According to r²SCAN+rVV10, KAg2CeCl8 in P-1 has a nearest neighbours (Ag–Cl) of 2.45 Å, a nearest neighbours (Ce–Cl) of 2.62 Å and a nearest neighbours (K–Cl) of 3.12 Å.
According to r²SCAN+rVV10, Ga2TeSeS in No. 9 has a distance to the next valence band of 0.39 eV.
According to r²SCAN+rVV10, C12H10Cl2NNaO5 in No. 2 has a volume of 10 Å³/atom.
According to r²SCAN+rVV10, TlHgSbS3 in P21/m has a distance to the next valence band of 0.28 eV.
According to r²SCAN, W3Mo9Ge4 in Pm has a nearest neighbours (Mo–Mo) of 2.46 Å, a nearest neighbours (W–Mo) of 2.47 Å and a nearest neighbours (Mo–Ge) of 2.75 Å.
According to r²SCAN, pyrochlore Tl2Ge2O7 has a distance to the next valence band of 0.00 eV.
At the r²SCAN level, YPdGa5 intermetallic in No. 123 shows a mean Bader charge (Y) of 1.52 e, a mean Bader charge (Pd) of -0.95 e and a mean Bader charge (Ga) of -0.11 e.
According to r²SCAN, NbVCr intermetallic in No. 74 has an elastic constant (C11) of 324 GPa, an elastic constant (C12) of 139 GPa, an elastic constant (C13) of 143 GPa, an elastic constant (C22) of 310 GPa, an elastic constant (C23) of 154 GPa and an elastic constant (C33) of 298 GPa.